Calculated properties

substitutional N on the O site at the 90° head-to-tail (011) domain wall of orthorhombic Pca2_1 Hf0.5Zr0.5O2, a twin that exchanges b and c, by the operation (a,c,b), cations ordered in planes that alternate along a, charge -1, defect at (0.25, 0.75, 0.75) of the non-polar parent's cell, 3-fold O site, one defect per 75 Å² of wall, wall moving with oxygen staying in its cation tetrahedron by r²SCAN+rVV10 (remark: not checked against measurements) → pristine-wall migration barrier for the same area of wall 0.067 eV
yttrium replacing hafnium paired with a vacancy of oxygen at the 180-degree domain wall on (100) in polar orthorhombic (Pca21) Hf0.5Zr0.5O2, tetragonal pattern preserved, polar layers aligned, layered cation ordering along c, charge state +1, defect at (0, 0, 0) and (0.25, -0.25, 0.25) in the nonpolar parent cell, 3-fold coordinated O site, one defect per 51 Å² of wall area, wall motion with O remaining inside its cation tetrahedron by LDA on r²SCAN+rVV10 geometries (remark: not checked against measurements; depends on the cell's width) → pristine-wall migration barrier for the same area of wall 0.293 eV
aluminum replacing hafnium paired with a vacancy of oxygen at the 180-degree domain wall on (110) in polar orthorhombic (Pca21) Hf0.5Zr0.5O2, with the tetragonal pattern reversed and the polar layers in register, cations ordered in planes that alternate along c, charge +1, defect at (0, 0, 0) and (0.25, -0.25, 0.25) of the non-polar parent's cell, 3-fold O site, one defect per 74 Å² of wall, wall moving with oxygen crossing the cation plane by HSE06 on r²SCAN+rVV10 geometries (remark: not checked against measurements; depends on the cell's width) → pristine-wall migration barrier for the same area of wall 0.283 eV
Gd-for-Hf substitution at the (100)-plane 180° ferroelectric domain wall in o-phase (Pca2_1) HfO2, no sign change of the tetragonal X2⁻ mode, polar layers in register, net charge -1, defect at fractional position (0.5, 0, 0.5) of the nonpolar parent, wall area 51 Å² per defect, wall migration by the shift-inside path (O stays in its cation tetrahedron) by r²SCAN+rVV10 (remark: not checked against measurements; depends on the cell's width) → pristine-wall migration barrier for the same area of wall 0.308 eV
B in place of Al paired with O in place of N at the 180° domain wall on (10-10) in wurtzite AlN, the zigzag inversion boundary IDB*, charge +1, defect at (0.333, 0.667, 0) and (0.333, 0.667, -0.5) of the non-polar parent's cell, one defect per 93 Å² of wall, wall moving held flat by HSE06 on r²SCAN+rVV10 geometries (remark: not checked against measurements) → pristine-wall migration barrier for the same area of wall 3.071 eV
La in place of Hf paired with a vacancy of O at the 180° domain wall on (010) in polar orthorhombic (Pca21) Hf0.5Zr0.5O2, with the tetragonal pattern reversed and the polar layers in register, which is locally Pbca, cations ordered in planes that alternate along c, charge +1, defect at (0, 0, 0) and (0.25, -0.25, 0.25) of the non-polar parent's cell, 3-fold O site, one defect per 53 Å² of wall, wall moving with oxygen crossing the cation plane by HSE06 on r²SCAN+rVV10 geometries (remark: not checked against measurements) → pristine-wall migration barrier for the same area of wall 0.849 eV
Gd-for-Hf substitution at the (010)-plane 180° ferroelectric domain wall in o-phase (Pca2_1) Hf0.5Zr0.5O2, wall propagation by O passage through the cation plane, tetragonal mode flipped with zero polar-layer shift (local Pbca stacking), (001)-layered cations, defect charge -1, located at (0, 0, 0) of the nonpolar prototype cell, areal defect density 1/(53 Å²) by r²SCAN+rVV10 (remark: not checked against measurements) → pristine-wall migration barrier for the same area of wall 0.743 eV
180° domain wall on (10-10) in wurtzite-type AlN containing a N vacancy, zigzag IDB*, defect charge +3 e, 1 defect/93 Å² of domain wall, wall constrained to stay flat while moving by r²SCAN on r²SCAN+rVV10 geometries (remark: not checked against measurements) → pristine-wall migration barrier for the same area of wall 3.110 eV
wurtzite AlN with Mg replacing Al at the 180° domain wall on (21-30), defect of charge -1, one per 83 Å² of domain wall, +4% biaxial strain at right angles to the polar axis, IDB* advancing by moving its pre-existing kinks (one every 2½ cells) by HSE06 on r²SCAN+rVV10 geometries (remark: not checked against measurements) → pristine-wall migration barrier for the same area of wall 0.654 eV
a proton bound to O at the 180° domain wall on (100) in polar orthorhombic (Pca21) Hf0.5Zr0.5O2, with the tetragonal pattern kept and the polar layers in register, cations ordered in planes that alternate along c, charge +1, defect at (0.25, 0.75, 0.25) of the non-polar parent's cell, 3-fold O site, one defect per 51 Å² of wall, wall moving with oxygen staying in its cation tetrahedron by r²SCAN on r²SCAN+rVV10 geometries (remark: not checked against measurements; depends on the cell's width) → pristine-wall migration barrier for the same area of wall 0.292 eV
proton bound to O at the head-to-tail 90° domain wall on (101) in tetragonal PbTiO3, defect charge +1, position (0.5, 0, 0.5) in the cell of the nonpolar reference structure, wall area per defect 89 Å² by r²SCAN on r²SCAN+rVV10 geometries (remark: not checked against measurements; a lower bound) → pristine-wall migration barrier for the same area of wall 0.047 eV
O-bound H⁺ at the 180° DW on (100) in o-HfO2 (Pca2_1), defect of charge +1 at the 3-coordinated O site (0.25, 0.75, 0.25) in paraelectric parent coordinates, one per 51 Å² of wall, tetragonal pattern unreversed, polar layers unshifted, oxygen staying within its cation tetrahedron as the wall advances by PBEsol on r²SCAN+rVV10 geometries (remark: not checked against measurements; depends on the cell's width) → pristine-wall migration barrier for the same area of wall 0.321 eV